## Zr2RhAl3 (space group P63/mmc)
r2SCAN results
CIE L*: 77
a* (CIELAB colour): 0.00
color parameter b*: 5
C* (CIELAB color): 5

## Sr2AgIn6 (space group P-3m1)
r2SCAN results
mean Bader charge on strontium atoms: 1.33 e
mean Bader charge on silver atoms: -0.57 e
mean Bader charge on indium atoms: -0.35 e

## CoPd7 (space group Fm-3m)
r2SCAN results
atomic volume: 15 A^3/atom

## Sr3RhGa3 (space group C2/m)
r2SCAN results
resistivity–mean free path product along the worst axis: 65.6 ×10⁻¹⁶ Ω m²

## CuMg30TiO32 (space group P4/mmm)
r2SCAN+U shifted to the HSE06 gap results
direct absorption edge (α = 1 μm⁻¹): 4.28 eV
theoretical absorption onset energy minus bandgap: 1.02 eV
direct absorption edge (α = 10 μm⁻¹): 4.33 eV
optical absorption coefficient for vertical transitions at a wavelength of 589 nm: 0.00 per μm
theoretical maximum power conversion efficiency of a 0.5 μm thick solar cell from direct absorption: 0.2 %

## Cs2NaSnOF5 (space group I4mm)
r2SCAN shifted to the HSE06 gap results
refractive index in the long-wavelength limit: 1.55
electronic contribution to the dielectric constant: 2.40
real part of the complex refractive index at 589 nm: 1.56
long-wavelength Δn: 0.026
refractive-index anisotropy at 589 nm: 0.028
ν_d: 61

## Ce5SmN6 (space group C2/m)
r2SCAN results
Drude plasma energy ħΩ_p: 2.94 eV
RMS Fermi velocity: 2.45 ×10⁵ m/s
product of resistivity and mean free path: 20.2 ×10⁻¹⁶ Ω m²
minimum plasma frequency: 2.87 eV
maximum plasma frequency: 2.98 eV
resistivity scaling figure of merit ρλ for the best axis: 19.8 ×10⁻¹⁶ Ω m²

## Ag3At2Cl (space group Imm2)
r2SCAN+rVV10 results
heat of formation: -0.3 eV per atom

## PtZn8 (space group I4/mmm)
r2SCAN results
d_NN(Zn–Zn): 2.69 Å
d_NN(Pt–Zn): 2.70 Å

## IrAu2Zn3 (space group Cmmm)
r2SCAN results
mean Bader charge on iridium atoms: -0.74 e
mean Bader charge on gold atoms: -0.53 e
mean Bader charge on zinc atoms: 0.60 e

## HfPd6Zn5 (space group Cmmm)
r2SCAN results
heat of formation: -0.6 eV per atom

## Cs6InAs3 (space group P21/m)
r2SCAN+rVV10 results
elastic stiffness C44: 8.6 GPa
elastic stiffness C55: 13.6 GPa
elastic stiffness C66: 7.3 GPa
elastic stiffness C15: -1.6 GPa
elastic stiffness C25: 1.1 GPa
elastic stiffness C35: 0.1 GPa

## K2NaZnH5 (space group I4/mcm)
HSE06 results
theoretical lowest direct bandgap: 4.12 eV
bandgap calculated with spin–orbit coupling (SOC): 4.04 eV

## Ca3In2Sn3 (space group Cmcm)
r2SCAN results
bandgap calculated with spin–orbit coupling (SOC): 0.00 eV

## Sc2Se (space group Pnma)
r2SCAN results
magnetisation μ_0M: 0.080 T
degree of spin polarisation at the Fermi energy: 1 %

## ordered ScSe0.25S0.75 (space group P63/mmc)
r2SCAN results
DOS at E_F: 0.42 per eV per atom

## Sr3Sn5 (space group Cmcm)
r2SCAN results
bandgap calculated with spin–orbit coupling (SOC): 0.00 eV

## La3Zn2 (space group I4/mmm)
r2SCAN results
Drude plasma energy ħΩ_p: 3.54 eV
RMS Fermi velocity: 3.95 ×10⁵ m/s
product of resistivity and mean free path: 17.1 ×10⁻¹⁶ Ω m²
minimum plasma frequency: 2.16 eV
maximum plasma frequency: 4.06 eV
resistivity scaling figure of merit ρλ for the best axis: 13.3 ×10⁻¹⁶ Ω m²

## TlCrTe2 (space group P-3m1)
r2SCAN+rVV10 results
resistivity–mean free path product along the worst axis: 188 ×10⁻¹⁶ Ω m²

## MnGaAlO4 (space group Cmcm)
r2SCAN+U results
atomic volume: 11 A^3/atom

## CaMg5 (space group P6/mmm)
r2SCAN results
hyperbolic spectral bandwidth Δ(ħω): 0.00 eV
interband ε_2 averaged over 800–2500 nm: 37

## VRh2Pt (space group Amm2)
r2SCAN results
d_NN(V–Rh): 2.63 Å
d_NN(V–Pt): 2.68 Å

## CoZn7 (space group Fm-3m)
r2SCAN results
wavelength at the reflectance minimum: 440 nm
minimum reflectance of the dip: 62 %

## C11H21O2P (space group P-1)
r2SCAN with spin–orbit coupling results
hole-band spin splitting: 0.00 meV
valence-band spin-splitting constant: 0.00 eV Å
spin-orbit-induced spin splitting in the conduction band: 0.00 meV
spin-splitting parameter α of the conduction band: 0.00 eV Å